PBE0-D3(BJ) gives gaseous GaCl2(NEtMe) a dipole moment μ of 2.83 D, a HOMO level of -6.89 eV, a calculated frontier orbital energy gap of 5.74 eV, a ZPVE of 297.6 kJ mol⁻¹, a molar entropy under standard conditions of pressure, 298 K of 430 J/(mol K) and a strongest IR band position (harmonic) of 3002 1/cm.
ωB97X-D3(BJ) predicts that the reactant complex of the gas-phase reaction Mo(cyclo[CH2CHCHCHCHCHCH])(CO)2 + B(OH)(OSiH3)2 → MoH(cyclo[CH2CHCHCHCHCHCH])(OB(OSiH3)2)(CO)2 (singlet; second reactant: a molecular model of boron's hydroxyl; surface modeled: silica) has a hydrogen–oxygen distance for the bond that the reaction cleaves of 0.96 Å, a Mayer bond order for the hydrogen–oxygen bond that undergoes cleavage in the reaction of 0.91, a r_Mo–H (bond formed during the reaction) of 4.95 Å, a MBO of the Mo–H bond that forms in the reaction of 0.00, a r_Mo–O (bond formed during the reaction) of 4.16 Å and a MBO of the Mo–O bond that forms in the reaction of 0.00.
r2SCAN+rVV10 gives Ruddlesden-Popper Sr2TiO4 ((001) film at -1% biaxial strain, space group I4/mmm) (remark: not checked against measurements) a mean strontium–ligand distance of 2.654 Å, a shortest bond distance involving strontium of 2.475 Å, a CN_eff(Sr) of 8.8, a maximum deviation of strontium from its ideal crystallographic position of 0.05 Å, a mean titanium–ligand distance of 1.941 Å and a shortest bond distance involving titanium of 1.919 Å.
ωB97M-V//PBE0-D3(BJ) gives the gas-phase reaction VO(OiPr)3 → V(O)H(OiPr)2 + Me2CO (remark: not checked against measurements) an enthalpy of activation at 298 K (one step) of 194.0 kJ mol⁻¹, a single-step Gibbs free energy barrier at 298 K and 1 bar of 188 kJ mol⁻¹, a single-step Gibbs free energy barrier at 500 K and 1 bar of 184 kJ mol⁻¹ and a single-step Gibbs free energy barrier at 700 K and 1 bar of 180 kJ mol⁻¹.
r2SCAN+rVV10 predicts that the reaction Si-O + H2O → Si-OH + H-O of one molecule with one Si-O bond in Y2Si2O7 (amorphous) (at one 1.66 Å bond picked as typical, with the attacked Si bonded to 4 O, and the leaving O to 1 Si and 2 Y at angles of 99° and 126° to the bond, with the molecule beside it, before it reacts) (remark: a learned potential made the glass; other bonds change too) has a Si–O distance for the scissile bond (attacked to departing atom) of 1.70 Å, a r(Si_attacked–O_molecule) of 2.84 Å, an interatomic distance between the reacting molecule's O and the migrating H of 1.03 Å and an interatomic distance between the departing O and the migrating H of 1.46 Å.
r2SCAN+rVV10 predicts that the band of the Ge-H stretch of GeH3 bonded to Si (one mode per cell) at the reacting site after the step GeH4(g) → GeH3* + H* (at the two atoms of one dimer (bare Si and bare Si)) on clean Si0.75Ge0.25(001)-2×1 (simulation cell of 2.4 nm²) (remark: the product may have lower forms) has a mean bond distance of the stretching bonds of 1.529 Å and an axial component of the bond's Cartesian interatomic force constant of 15.7 eV/Å².
transition-state theory on CCSD(T)//PBE0-D3(BJ) gives the gas-phase reaction SiMe3(NC4H8) + NH3 → SiMe2(NH2)(NC4H8) + CH4 (NC4H8: pyrrolidino) (remark: not checked against measurements; the barrier from the reactants' complex may be much higher) a lg(k′/s⁻¹) at 200 °C and 100 Pa coreactant partial pressure, pseudo-first-order of -21.7, a lg(k′/s⁻¹) at 300 °C and 100 Pa coreactant partial pressure, pseudo-first-order of -17.6 and a lg(k′/s⁻¹) at 400 °C and 100 Pa coreactant partial pressure, pseudo-first-order of -14.6.
r2SCAN+rVV10 with PBEsol's Born charges and ε∞ predicts that Y-doped SrTiO3 perovskite with 1 Y on Ti sites and 1 interstitial hydrogen per 8 f.u. (most stable configuration found, fully relaxed, P1 symmetry, pseudocubic a ≤ b ≤ c, clamped single-domain values at 0 K) (remark: this method missed its lab check; the cell is polar, so this may be a frozen ferroelectric's response; omits the quantum motion that keeps real SrTiO3 non-polar) has a mean zero-frequency dielectric permittivity ε(0) of 64.2, an a-axis static dielectric constant of 68.9, a static dielectric tensor component εbb of 89.2 and a static dielectric constant along c of 34.5.
r2SCAN + Kubo-Greenwood on PBEsol geometries gives a random distribution of silicon vacancies in TaSi2 (P6222) (concentration 18% on the silicon sublattice, 12.2 per 100 sites overall, frozen ions, orientationally averaged) (remark: not checked against measurements) a residual (zero-temperature) resistivity of 196 micro-ohm cm and a residual resistivity per unit defect concentration of 16 μΩ cm per % of sites.
r2SCAN+rVV10 predicts that the reaction N-H* + InMe3 → N-InMe2* + CH4 (first ligand exchange) on β-Si3N4(0001) with 6.0 NH2 and 6.0 NH per nm² (1.50 nm² cell) has an In–N distance for the bond formed in the reaction, in the product of 2.04 Å.
rev-vdW-DF2 predicts that aluminum–ligand bond scission Al(CH3CH(CH2)CH3)I2* → AlI2* + CH3CH(CH2)CH3* on Al/Sc-terminated Al3Sc(111) (remark: this method missed its lab check) has an energy barrier for the surface reaction from the adsorbed initial state of 1.19 eV and a TS energy vs. gas-phase reactant of -1.26 eV.
rev-vdW-DF2 gives the reaction AlHI2* → AlHI* + I* on Al/Ni-terminated NiAl(110) a d(Al–I) at the transition state for the bond being cleaved of 2.94 Å, a magnitude of the imaginary frequency at the transition state in the rigid-slab approximation of 19 1/cm, a net Bader charge of the adsorbate at the transition state of 0.05 e and a zero-point vibrational energy correction to the forward reaction barrier of -0.01 eV.
HSE06-D3(BJ)//r2SCAN+rVV10 with a CCSD(T) cluster correction predicts that the etch step (*Si)GeH3 + H2O(g) → *SiH + GeH3(OH)(g) (H2O breaking the last Ge-Si back bond) on Si(111) with a monolayer of H (one on each outermost Si atom) (in-plane cell area of 1.15 nm²) (remark: r2SCAN+rVV10 missed its lab check on barriers) has a forward barrier from the adsorbed state of 2.05 eV, an E(TS) − E(separated reactants) of 1.94 eV, a reverse activation barrier with respect to the adsorbed final state of 1.74 eV and an overall reaction barrier, taken as the greatest climb from any state to a later one on the energy profile including desorption of 2.05 eV.
r2SCAN ΔSCF on HSE06 geometries gives an O atom (bonded to 2 Si at 1.64 to 1.65 Å with an angle of 133°; 2.6 Å into the amorphous SiO2 from the Si/SiO2 interface at the channel's upper face) in a stack of HfO2/SiO2 on Si(001) (model 2) (remark: atoms' shifts narrowly missed their lab check; one small model of the interface) a ΔBE(O 1s) vs. the interior mean of the a-SiO2 on the channel's top surface of -0.23 eV.
rev-vdW-DF2//r2SCAN+rVV10 gives the etch step CCl4(g) → CCl3 (on 1 Ru) + Cl (on 1 Ru), where the CCl3 is held only through its Cl, with no bond from its C to the surface (CCl4 breaking its C-Cl bond) on bare RuAl(110) (1.00 nm² cell) (remark: not checked against measurements; its electronic state is in doubt; r2SCAN+rVV10's magnetism here may be an artefact) an adsorption energy before reaction (negative if bound) of -1.26 eV.
ωB97M-V/C-PCM//B3LYP-D4 with no outer waters gives the aqueous-phase conversion of [Ce(H2O)8]³⁺ to [Ce(SO4)(H2O)7]⁺ by uptake of SO4²⁻ and loss of H2O (ligand, in any protonation state: sulfate) (remark: the same calculation in ωB97M-V/SMD missed its lab check) a binding constant expressed as log10 K at 25 °C of 19.7.